First-principles data

- AlN [F-43m]: PET-OMat-S (machine-learned potential) E_f -1.45 eV/atom; vs observed: AlN (hexagonal, P63mc): formation enthalpy -75.6 kcal/mol, or -1.64 eV/atom (298 K)
- InGaSe3 [No. 160], two-dimensional crystal, 1 layer: PBE+D3(BJ) E_f -0.46 eV/atom
- WSiC2 [No. 156]: PBE (remark: doubtful: it includes the strain energy of another functional's geometry) E_f 0.29 eV/atom
- monoclinic indium digermanate: SevenNet-l3i5+D3(BJ) (machine-learned potential) E_f -1.69 eV/atom
- BiInSe3 [No. 160]: revPBE+D3(BJ) (remark: doubtful: it includes the strain energy of another functional's geometry) E_f -0.51 eV/atom
- BaRu2P2 [No. 139]: r2SCAN (remark: doubtful: it includes the strain energy of another functional's geometry) E_f -1.07 eV/atom
- HfPtSi [Pnma]: PBE E_f -1.10 eV/atom
- trigonal lithium metaniobate: PBEsol E_f -2.65 eV/atom; vs observed: formation enthalpy -1365.2 kJ/mol (hexagonal, 298 K)
- Ni3Pt5GeSi7 [No. 6]: PBEsol (remark: doubtful: it includes the strain energy of another functional's geometry) E_f -0.63 eV/atom
- Pb5S2Se2Te [No. 166]: MACE-MPA-0 (machine-learned potential) E_f -0.52 eV/atom
- TiW [No. 65]: PBE (remark: doubtful: it includes the strain energy of another functional's geometry) E_f 0.00 eV/atom
- zinc-blende indium monophosphide: optB86b-vdW (remark: doubtful: it includes the strain energy of another functional's geometry) E_f -0.20 eV/atom; vs observed: formation enthalpy -85 kJ/mol (cubic)
- Hf2TiSe3Te3 [No. 8], two-dimensional crystal, 1 layer: PBE+D3(BJ) E_f -0.89 eV/atom
- ScAlN2 [Pmmn]: PBEsol E_f -1.66 eV/atom
- La3NbO7 [No. 63]: SevenNet-0 (machine-learned potential) E_f -3.32 eV/atom
- Cs3RbAu4 [No. 229]: PET-MAD-S 1.6 (machine-learned potential) E_f -0.32 eV/atom
- K2TaBiO6 [No. 225]: SevenNet-l3i5 (machine-learned potential) E_f -1.87 eV/atom
- WMoS4 [No. 12], two-dimensional crystal, 1 layer: vdW-DF-cx (remark: doubtful: it includes the strain energy of another functional's geometry) E_f -1.00 eV/atom
- lanthanum lutetium oxide (LaLuO3) [No. 11]: MACE-MPA-0 (machine-learned potential) E_f -3.65 eV/atom
- Cd4Se3Te [No. 25]: PET-OMat-S (machine-learned potential) E_f -0.58 eV/atom
- Sc2Ge2SeS4 [No. 156]: PET-OMat-S (machine-learned potential) (remark: doubtful: it includes the strain energy of another functional's geometry) E_f -1.06 eV/atom
- Pd2As [No. 189]: PET-MAD-S 1.6 (machine-learned potential) E_f -0.36 eV/atom
- Ti2CoCuSb2 [No. 160]: r2SCAN (remark: doubtful: it includes the strain energy of another functional's geometry) E_f -0.34 eV/atom
- Al5PSb2As2 [No. 8]: PBEsol E_f -0.30 eV/atom
- W4NbMoC6 [No. 8]: SevenNet-l3i5 (machine-learned potential) E_f -0.19 eV/atom
- HfZrSi2O8 [I-4m2]: LDA E_f -3.61 eV/atom
- half-Heusler hafnium nickel stannide: PBE E_f -0.63 eV/atom
- Zn5Se3Te2 [Imm2]: PET-MAD-S 1.6 (machine-learned potential) E_f -0.75 eV/atom
- Cs4BiNbCl12 [No. 166]: MACE-MPA-0 (machine-learned potential) (remark: doubtful: it relaxed to a cell whose proportions differ from the given one's by over 8%) E_f -1.71 eV/atom
- GePbN2O [No. 8]: LDA (remark: doubtful: it includes the strain energy of another functional's geometry) E_f -0.17 eV/atom
- Ag3NbS4 [No. 215]: r2SCAN E_f -0.58 eV/atom
- Sn2SiGe5 [No. 46]: LDA (remark: doubtful: it includes the strain energy of another functional's geometry) E_f 0.08 eV/atom